Al(CH2CHCH2)Cl2 on the Al-terminated (10-11) surface of Ni2Al3 | rev-vdW-DF2 | shortest bond from adsorbate Al to surface Al 2.52 Å | shortest adsorbate-to-substrate C–Al bond distance 2.03 Å | shortest adsorbate-to-substrate Cl–Al bond distance 2.39 Å | maximum C-C bond length within the adsorbate 1.55 Å | d(Al–C) in the adsorbate 1.99 Å | longest Al-Cl bond length in the adsorbate 2.38 Å
(-111)-oriented monoclinic ZrO2 after surface hydroxylation (4.5 × 10¹⁴ OH/cm² in bridging sites), C atom (bonded to H and 2 N; C-N 1.33 to 1.34 Å) of intact adsorbed 1,2,4-triazole, coverage 0.75 per nm² | HSE06 ΔSCF on r²SCAN+rVV10 geometries (remark: not checked against measurements) | core-level C 1s binding-energy shift (relative to C bonded to H and 2 N in gaseous triazole, 1.32 and 1.34 Å from its heavy neighbours) -0.94 eV
Ge on the Si site near the interface of SiO2 on Si3N4, 0.9 Å into the amorphous SiO2 from interface 2, at a site bonded to 1 N + 3 O | HSE06 (remark: one site in one model; this method missed its lab check; includes rebonding) | mass-weighted structural difference between the equilibrium geometries in charge states 0 and -2 9.6 amu^½ Å
polar orthorhombic Hf0.5Zr0.5O2 (space group 29) with a cation-site Sn fraction of 6.25%, (111) film at +2% biaxial strain, one quasi-random Hf15Zr15Sn2O64 cell, lowest unconstrained path found for polarization reversal in 32 formula units | HSE06 on r²SCAN+rVV10 geometries (remark: not checked against measurements) | switching barrier E_b 39.9 meV per formula unit
hydroxylated monoclinic HfO2(-111), with 2.3 terminal OH and 2.3 bridging OH per nm², Cl atom (in Cl5W; bonded to W; Cl-W 2.32 Å; one of 2 alike) of reacted WCl6 (split into Cl5W (on Hf and O) and Cl (on Hf)), coverage 0.76 per nm² | PBEsol ΔSCF on r²SCAN+rVV10 geometries (remark: its lab check passed, but had no case like this; other products may be lower; less sure, as electrons probably drifted into a level that the hole pulls down) | binding energy E_b of the chlorine 2p3/2 level with respect to the vacuum level of the surface without adsorbates (calibrated to one measured line) 203.78 eV
an O vacancy with 2 La in place of 2 Hf beside it near the interface of amorphous HfO2 on monolayer WS2, 1.1 Å into the amorphous HfO2 from interface 1 | HISS (remark: one site in one model; a metastable level in HSE06; a nearby site is lower; a lower state of another sort isn't counted; involves a charge at which the stack's own anions bond to each other; the same calculation in HSE06 missed its lab check) | energy separation from the monolayer WS2 VBM up to the (+2/+1) transition level 0.85 eV
gas-phase adduct of Sn(CH3O)3Cl with CH3OH preceding protonolysis to Sn(CH3O)4 and HCl, singlet | r²SCAN-D4//ωB97X-D3(BJ) (remark: not checked against measurements) | enthalpy change from the free reactants at 298 K -51.6 kJ/mol
tetragonal (P4mm) KNbO3(001) sandwiched between short-circuited Fe(001) electrodes, 17 cation planes thick, ending in KO, bcc Fe strained to fit the film, abrupt single-domain model | PBEsol on r²SCAN+rVV10 geometries (remark: the same calculation in HSE06 missed its lab check; sensitive to the k-mesh; carriers spilled into the film in r2SCAN+rVV10, so barriers and fields reflect a pinned band edge, not the interface) | φ_Bn at the interface where P points from the electrode into the film 0.23 eV | Φ_n (P pointing toward the interface) -0.46 eV | p-type SBH (polarization away from the interface) 1.31 eV | depth of the valence-band maximum below the electrode Fermi level (P toward the interface) 2.00 eV
α-Al2O3(0001) (hydroxylated, bridging OH: 15.3 nm⁻²), band of the antisymmetric Mo-F stretch of F bonded to Mo (mixed with the bend of OH bonded to two Al; the higher in wavenumber of 2 such; 2 modes per cell) at the reacting site after the step O-H* + MoF6 → O-MoF5* + HF, 1.4 nm² cell | r²SCAN+rVV10 (remark: such values missed their lab check in r2SCAN+rVV10; the product may have lower forms; less sure, as it couples to atoms that were held) | intensity-weighted mean harmonic frequency 613 1/cm
Si/Ti-terminated Ti5Si3(0001) with one outermost Si atom replaced by Ge | r²SCAN+rVV10 on rescaled rev-vdW-DF2 geometries (remark: the same calculation in rev-vdW-DF2 missed its lab check on pure metals; the slab may have a lower magnetic state) | ΔE_sub (Ge from Ge(s), Si to Si(s)) -0.23 eV
rutile SnO2 in P42/mnm, interstitial vanadium (V, which isn't a vacancy), in the lowest form on its migration path | r2SCAN (remark: the supercell may bias an open shell's anisotropy; not checked against measurements) | lowest eigenvalue of the elastic dipole tensor in charge state +4, with the Fermi level at the VBM (positive for lattice expansion) 10.3 eV | middle eigenvalue of the elastic dipole tensor, charge state +4, E_F at the valence band maximum (positive for lattice expansion) 11.7 eV | highest elastic dipole principal value for the defect with charge +4, Fermi level at the top of the valence band (expansion positive) 20.5 eV
niobium disilicide (NbSi2) in P6_222, Ag interstitial migration | PBEsol on r²SCAN geometries (remark: not checked against measurements) | migration barrier in all three dimensions 0.76 eV | transition-state solution energy of Ag, highest saddle, vs. elemental bulk Ag 5.60 eV